otherwise clean Si(001)-2×1, with its top layer of Ge, reaction Si2H5* → SiH2* + SiH3* (decomposition of an adsorbed fragment; the group's SiH3 moves to a surface Ge atom that is three or more bonds from its site, and its Si atom bonds to a surface Ge atom that is two bonds from its site) at the two atoms of one dimer (Ge-Si2H5 and Ge-H), 2.36 nm² cell by r2SCAN+rVV10 => distance between Si and Ge at the transition state, the shorter of two bonds the reaction forms 2.48 Å, distance between Si and Ge at the transition state, the longer of two bonds the reaction forms 2.96 Å, R(Si-Si) in the transition-state geometry, bond broken 3.39 Å, lower bound on the TS imaginary frequency 77 cm^-1
bare (100)-oriented Ge surface reconstructed into a p(2×2) pattern of tilted dimers, reaction SiHCl3 → SiHCl2* + Cl*, supercell area of 1.28 nm² by r2SCAN+rVV10 => d$_{TS}$(Si–Ge) of the bond formed in the reaction 3.04 Å, d$_{TS}$(Cl–Ge) of the bond formed in the reaction 2.67 Å, d$_{TS}$(Si–Cl) of the bond cleaved in the reaction 2.13 Å, lower bound on the imaginary frequency of the transition state 120 cm^-1, ΔZPE‡ relative to the separated reactants 0.01 eV